Formula	Space group	Case	Functional	Specific surface energy [J m⁻²]
WMo (010) surface	Cmmm	18.0 Å slab	EAM (force field)	2.4